When Cd on Ga's site next to Zn on Ga's site in wurtzite GaN (P63mc) (charge -1, spin 1/2, about C1 symmetry, nucleus: Zn with 4 N at 2.00 to 2.02 Å, part of the defect, 2.01 Å from the atom with the most spin) is calculated with r2SCAN on HSE06 geometries (remark: the isotropic part lacks core polarization), the ⁶⁷Zn Fermi contact parameter a is -29.8 MHz and the axial hyperfine parameter b(⁶⁷Zn) (where A∥ = a + 2b) is -5.13 MHz.
When Bi on Zn's site in wurtzite ZnO (P63mc) (charge +2, spin 1/2, about C3v symmetry, nucleus: Zn with 4 O at 1.92 to 2.05 Å, 2.05 Å from the atom with the most spin, mean of 6 alike) is calculated with r2SCAN on HSE06 geometries (remark: the isotropic part lacks core polarization), the ⁶⁷Zn Fermi contact parameter a is -3.23 MHz and the axial hyperfine parameter b(⁶⁷Zn) (where A∥ = a + 2b) is 0.41 MHz.
When Zn on Ga's site next to Zr on Ga's site in beta-Ga2O3 (C2/m) (charge +1, spin 1/2, on the Ga site with 4 O at a mean 1.84 Å and the Ga site with 6 O at a mean 2.00 Å, about C1 symmetry, nucleus: Zn with 4 O at 1.90 to 1.98 Å, part of the defect, 1.98 Å from the atom with the most spin) is calculated with HSE06 hybrid DFT (remark: the isotropic part lacks core polarization), the ⁶⁷Zn Fermi contact parameter a is -10.9 MHz and the axial hyperfine parameter b(⁶⁷Zn) (where A∥ = a + 2b) is -1.16 MHz.
We ran HSE06 hybrid DFT on the Zn-S pair (Zn_Si–S_Si) in c-Si (charge +1, spin 1/2, about Cs symmetry, nucleus: Zn with 3 Si at 2.34 to 2.41 Å and 1 S at 2.59 Å, part of the defect, 2.41 Å from the atom with the most spin) (remark: probably depends on the cell's size; the isotropic part lacks core polarization) and found that its ⁶⁷Zn Fermi contact parameter a is -23.3 MHz and its axial hyperfine parameter b(⁶⁷Zn) (where A∥ = a + 2b) is 10.3 MHz.